First-principles data

| Compound | Symmetry | Theory | Maximum absolute site-projected moment within Pt spheres [μ_B] | Maximum absolute site-projected moment within O spheres [μ_B] |
|---|---|---|---|---|
| rhombohedral Ba2PtInO6 | R-3m | HSE06 | 0.45 | 0.12 |